Calculations on the lithium calcium arsenide LiCaAs (#62) with a calculation of effective masses (r²SCAN on HSE06's structure, without spin-orbit coupling) yield a hole effective mass in the lightest direction of 0.24 mₑ, a largest principal effective mass of holes of 0.86 mₑ, an energy separation between the highest and second-highest valence bands at the VBM k-point of 0.09 eV, a minimum CB to CB+1 separation ΔE_min around the CBM of 0.00 eV, a smallest separation ΔE_min to the next band for near-edge hole states of 0.02 eV and a r2SCAN mean effective mass m* of the heavier carrier type of 0.63 mₑ.

With a calculation of effective masses (r²SCAN on HSE06's structure, without spin-orbit coupling), we obtain for LiNbO3-type ZnGeO3 (#161) a hole effective mass in the lightest direction of 2.54 mₑ, a largest principal effective mass of holes of 4.39 mₑ, an energy separation between the highest and second-highest valence bands at the VBM k-point of 0.00 eV, a smallest r²SCAN direct gap between the first and second conduction bands near the band edge of 3.60 eV and a smallest separation ΔE_min to the next band for near-edge hole states of 0.00 eV.

Calculations on the lithium gallium oxide LiGaO2 (#141) with a calculation of effective masses (r²SCAN on HSE06's structure, without spin-orbit coupling) yield a hole effective mass in the lightest direction of 1.34 mₑ, a largest principal effective mass of holes of 4.34 mₑ, an energy separation between the highest and second-highest valence bands at the VBM k-point of 0.03 eV, a minimum CB to CB+1 separation ΔE_min around the CBM of 2.49 eV and a smallest separation ΔE_min to the next band for near-edge hole states of 0.00 eV.

Calculations on the magnesium gallium nitride MgGa2N2 (#194) with a calculation of effective masses (r²SCAN on HSE06's structure, without spin-orbit coupling) yield a hole effective mass in the lightest direction of 0.18 mₑ, a largest principal effective mass of holes of 6.19 mₑ, an energy separation between the highest and second-highest valence bands at the VBM k-point of 0.79 eV, a minimum CB to CB+1 separation ΔE_min around the CBM of 0.67 eV and a smallest separation ΔE_min to the next band for near-edge hole states of 0.69 eV.

With a calculation of effective masses (r²SCAN on HSE06's structure, without spin-orbit coupling), we obtain for rhombohedral double perovskite BiBa2SbO6 a hole effective mass in the lightest direction of 0.81 mₑ, a largest principal effective mass of holes of 0.83 mₑ, an energy separation between the highest and second-highest valence bands at the VBM k-point of 1.18 eV, a minimum CB to CB+1 separation ΔE_min around the CBM of 2.23 eV and a smallest separation ΔE_min to the next band for near-edge hole states of 1.09 eV.

With a calculation of effective masses (r²SCAN on HSE06's structure, without spin-orbit coupling), we obtain for Ag2Se (P4/nmm) a hole effective mass in the lightest direction of 0.61 mₑ, a largest principal effective mass of holes of 0.80 mₑ, an energy separation between the highest and second-highest valence bands at the VBM k-point of 0.00 eV, a minimum CB to CB+1 separation ΔE_min around the CBM of 0.51 eV, a smallest separation ΔE_min to the next band for near-edge hole states of 0.00 eV and a r2SCAN mean effective mass m* of the heavier carrier type of 0.66 mₑ. In the lab, Ag2Se (P212121) shows a hole mass of 0.54 m_e.

With a calculation of effective masses (r²SCAN on HSE06's structure, without spin-orbit coupling), we obtain for SrAs2O6 (#162) a hole effective mass in the lightest direction of 6.52 mₑ, a largest principal effective mass of holes of 6.53 mₑ, an energy separation between the highest and second-highest valence bands at the VBM k-point of 0.19 eV, a minimum CB to CB+1 separation ΔE_min around the CBM of 1.74 eV and a smallest separation ΔE_min to the next band for near-edge hole states of 0.01 eV.

Calculations on the potassium indium sulfide KInS2 (#166) with a calculation of effective masses (r²SCAN on HSE06's structure, without spin-orbit coupling) yield a hole effective mass in the lightest direction of 0.63 mₑ, a largest principal effective mass of holes of 6.68 mₑ, an energy separation between the highest and second-highest valence bands at the VBM k-point of 0.44 eV, a smallest r²SCAN direct gap between the first and second conduction bands near the band edge of 1.98 eV and a smallest separation ΔE_min to the next band for near-edge hole states of 0.00 eV.